Simulation summary

Task: estimate the r2SCAN result for hurlbutite (CaBe2(PO4)2).
Answer: formation energy -2.91 eV/atom

Q: What does r2SCAN give for LaSbO4 (lanthanum orthoantimonate) (I41/a)?
A: The formation energy is -2.53 eV/atom.

Task: estimate the r2SCAN+rVV10 result for FrTlCl2 (R-3m).
Answer: formation energy -1.69 eV/atom

Task: estimate the r2SCAN+rVV10 result for C13H10O4 (P-1).
Answer: formation energy -0.28 eV/atom

Q: What does r2SCAN give for CuCo4S8 (F-43m)?
A: The formation energy is -0.43 eV/atom.

Q: What does r2SCAN+rVV10 give for CaLaN (P4/nmm)?
A: The formation energy is -1.00 eV/atom.

Q: What does r2SCAN give for K2UTiO6 (Fm-3m)?
A: The formation energy is -3.00 eV/atom.

Task: estimate the r2SCAN+rVV10 result for LiTlBaBr4 (P21/m).
Answer: formation energy -1.81 eV/atom